First-principles data

trigermanium tetranitride (space group I4_1/amd, No. 141), Ge-site Nb (4-fold site), 1 in 12 by PET-OMat-S (machine-learned potential) → substitution energy -1.1 eV
Ca1 Co1 H6 Li1, (110)-oriented slab, about 9 Å thick, with F for the outermost H by PBEsol+DMFT → largest lasting magnetic moment of any d shell in the paramagnetic regime 0.046 Bohr magnetons, maximum equal-time d-shell moment 1.189 Bohr magnetons
Al4 Ga1 In1 Sb6 (space group Cm, No. 8) by PBEsol → electron effective mass m* 0.06 m₀
Au3 Nb1 Zr4 (space group P4/mmm, No. 123), Au-site Cd (8-fold site), 1 in 12 by r²SCAN → substitution energy 0.9 eV
AuAsTe (space group Pca21), sheet, 2 layers by HSE06+D3 → calculated lowest direct band-gap energy E_dir 0.990 eV
Be3 Hg1 Mg1 Te6 Zn1 (space group Cm, No. 8) by AK13 → calculated electronic band gap 1.7 eV
Ag8 As2 Sb1 (space group C2/m, No. 12) by r2SCAN+SOC (remark: doubtful: it includes the strain energy of another functional's geometry) → heat of formation 0.1 eV/atom
Ag6 Au2 Fe1 (space group P-1, No. 2) by HSE06 → calculated electronic band gap 0.0 eV